## CH₃C(CH)C(CH₂)CH₃* on Ru(101̄5)
rev-vdW-DF2 results
Bader net charge Q_ads: -0.69 e
Δφ on adsorption at 1.35 nm² per adsorbate: -0.55 eV
highest harmonic vibrational frequency of the adsorbate: 3066 cm-1

## SiH₂N(CH₃)₂* on Mo(321)
rev-vdW-DF2 results
Bader net charge Q_ads: -0.60 e
Δφ on adsorption at 1.11 nm² per adsorbate: -0.52 eV
highest harmonic vibrational frequency of the adsorbate: 3010 cm-1

## atomic H adsorbed on Si(111), with one F on each top Si atom, coverage of 0.87 × 10¹⁴ cm⁻²
r2SCAN+rVV10 results
remark: an idealized termination; a bond of the surface opens
sum of the net atomic Bader charges over the adsorbate: -0.67 e
adsorption-induced vacuum level shift: -0.07 eV
adsorbate spin magnetic moment from Hirshfeld partitioning (absolute value): 0.03 Bohr magnetons

## Mo((CH3)3CN)(NH3) adsorbed on Mo/N-terminated β-Mo2N(001)
rev-vdW-DF2 results
Bader net charge Q_ads: -0.19 e
Δφ on adsorption at 1.08 nm² per adsorbate: -1.19 eV
highest harmonic vibrational frequency of the adsorbate: 3425 cm-1

## RhO(chd) adsorbed on Rh(211), chd: 1,3-cyclohexadiene
rev-vdW-DF2 results
Bader net charge Q_ads: -0.38 e
Δφ on adsorption at 1.07 nm² per adsorbate: -0.62 eV
highest harmonic vibrational frequency of the adsorbate: 3058 cm-1

## Ta(CH₃)/TaSi₂(101̄2) (Si-terminated)
rev-vdW-DF2 results
Bader net charge Q_ads: 0.67 e
Δφ on adsorption at 1.53 nm² per adsorbate: -0.15 eV
highest harmonic vibrational frequency of the adsorbate: 2982 cm-1

## H adatom on Ir(111) precovered with 2.9 CH₂CHCH₂ per nm², surface cell area 1.03 nm²
rev-vdW-DF2 results
Bader net charge Q_ads: -0.12 e
Δφ on adsorption: 0.04 eV
highest harmonic vibrational frequency of the adsorbate: 2084 cm-1

## NiCp2 adsorbed on hydroxylated monoclinic HfO2(-111), with 2.3 terminal OH and 2.3 bridging OH per nm², 0.76 intact molecules per nm²
r2SCAN+rVV10 results
sum of the net atomic Bader charges over the adsorbate: 0.07 e
adsorption-induced vacuum level shift: -0.47 eV
adsorbate spin magnetic moment from Hirshfeld partitioning (absolute value): 1.95 Bohr magnetons

## C2H5SH* on an otherwise adsorbate-free W(110) facet, 0.88 intact molecules per nm²
r2SCAN+rVV10 results
remark: at best metastable, as a reacted form is lower in r2SCAN+rVV10
sum of the net atomic Bader charges over the adsorbate: -0.20 e
ΔΦ: -1.01 eV

## Rh(C₂H₅)(PF₃)₂ on Al/Rh-terminated RhAl(110)
rev-vdW-DF2 results
Bader net charge Q_ads: -0.74 e
Δφ on adsorption at 1.77 nm² per adsorbate: 0.07 eV
highest harmonic vibrational frequency of the adsorbate: 3023 cm-1

## Co(tmeda) adsorbed on Co/Si-terminated CoSi(100), tmeda: tetramethylethylenediamine
rev-vdW-DF2 results
Bader net charge Q_ads: 0.13 e
Δφ on adsorption at 1.17 nm² per adsorbate: -1.85 eV
highest harmonic vibrational frequency of the adsorbate: 3037 cm-1

## atomic Co adsorbed on Al/Co-terminated CoAl(110)
rev-vdW-DF2 results
remark: the program warned about an electronic state
Bader net charge Q_ads: -0.37 e
Δφ on adsorption at 0.91 nm² per adsorbate: -0.39 eV
highest harmonic vibrational frequency of the adsorbate: 228 cm-1

## EtCOOH adsorbed on amorphous SiO2 with 4.1 Si-CH3 per nm², 0.69 intact molecules per nm²
r2SCAN+rVV10 results
remark: one small patch, and a learned potential made the glass; at best metastable, as a reacted form is lower in r2SCAN+rVV10
sum of the net atomic Bader charges over the adsorbate: -0.01 e
adsorption-induced vacuum level shift: 0.16 eV

## SiH₂Cl₂ on the Ni/Si-terminated NiSi(111) surface at an initial Si adatom coverage of 2.6 nm⁻², surface cell area 1.16 nm²
rev-vdW-DF2 results
Bader net charge Q_ads: -0.04 e
Δφ on adsorption: -0.21 eV
highest harmonic vibrational frequency of the adsorbate: 2211 cm-1

## EtOH adsorbed on β-Si3N4(0001) with 6.0 NH2 and 6.0 NH per nm², 0.67 intact molecules per nm²
r2SCAN+rVV10 results
sum of the net atomic Bader charges over the adsorbate: -0.04 e
adsorption-induced vacuum level shift: 0.17 eV

## C₂H₅ on unpassivated, bare Cu(111), 1.14 intact molecules per nm²
r2SCAN+rVV10 results
sum of the net atomic Bader charges over the adsorbate: -0.33 e
ΔΦ: -0.54 eV
adsorbate spin magnetic moment from Hirshfeld partitioning (absolute value): 0.00 Bohr magnetons

## Ru(acac)(CO)2 adsorbed on Ru/Si-terminated CsCl-type RuSi(110), acac: acetylacetonate
rev-vdW-DF2 results
Bader net charge Q_ads: -0.72 e
Δφ on adsorption at 1.7 nm² per adsorbate: -0.31 eV
highest harmonic vibrational frequency of the adsorbate: 3058 cm-1

## N₂H₄ on fluorinated alpha-Al₂O₃(0001) with 15.3 bridge-bonded F per nm², 0.73 intact molecules per nm²
r2SCAN+rVV10 results
sum of the net atomic Bader charges over the adsorbate: 0.03 e
adsorption-induced vacuum level shift: -0.40 eV

## trifluoroacetylacetone (enol) adsorbed on Si0.5Ge0.5(100)-(2×1), with one H on each dimer atom, 0.82 intact molecules per nm²
r2SCAN+rVV10 results
remark: one random arrangement of the alloy; at best metastable, as a reacted form is lower in r2SCAN+rVV10
sum of the net atomic Bader charges over the adsorbate: -0.06 e
adsorption-induced vacuum level shift: -0.47 eV

## atomic Cl adsorbed on Al-terminated θ-CuAl2(001) precovered with 6.8 CH3 per nm², 1.46 nm² cell
rev-vdW-DF2 results
remark: the surface itself rearranges
Bader net charge Q_ads: -0.80 e
Δφ on adsorption: 0.20 eV
highest harmonic vibrational frequency of the adsorbate: 271 cm-1

## NH adsorbed on Al/Ni-terminated NiAl(110) precovered with 10.7 O per nm², 0.94 nm² cell
rev-vdW-DF2 results
remark: the surface itself rearranges; the layer rearranges into a higher form than its reference, and a lower one may exist
Bader net charge Q_ads: -1.38 e
Δφ on adsorption: -0.44 eV
highest harmonic vibrational frequency of the adsorbate: 3367 cm-1

## CH₃C(CH)N* on Ni(111)
rev-vdW-DF2 results
Bader net charge Q_ads: -0.85 e
Δφ on adsorption at 0.85 nm² per adsorbate: -0.75 eV
highest harmonic vibrational frequency of the adsorbate: 3035 cm-1

## SiCl₄ adsorbate on a fluorinated wurtzite-type ZnO(101̄0) slab, 11.9 F atoms/nm², 0.75 intact molecules per nm²
r2SCAN+rVV10 results
remark: the surface is metastable, as it has a lower form; at best metastable, as a reacted form is lower in r2SCAN+rVV10
sum of the net atomic Bader charges over the adsorbate: 0.04 e
adsorption-induced vacuum level shift: -0.23 eV

## benzene adsorbed on bare C54-TiSi2(001), coverage 0.64 per nm², intact
r2SCAN+rVV10 results
remark: the thin slab distorts; the surface is metastable, as it has a lower form
sum of the net atomic Bader charges over the adsorbate: -0.05 e
ΔΦ: -0.31 eV

## Co(CO)₃(NO) on the bare CoSi₂(111) surface, terminated by a complete Si-Co-Si trilayer, 0.91 intact molecules per nm²
r2SCAN+rVV10 results
remark: at best metastable, as a reacted form is lower in r2SCAN+rVV10
sum of the net atomic Bader charges over the adsorbate: -1.64 e
ΔΦ: -0.09 eV

## atomic O adsorbed on Ge(100)-(2×1), with one SH and one H on each dimer, and every SH on the same side of the row, coverage 0.78 per nm²
r2SCAN+rVV10 results
remark: a bond of the surface opens
sum of the net atomic Bader charges over the adsorbate: -1.25 e
adsorption-induced vacuum level shift: 0.08 eV
adsorbate spin magnetic moment from Hirshfeld partitioning (absolute value): 0.00 Bohr magnetons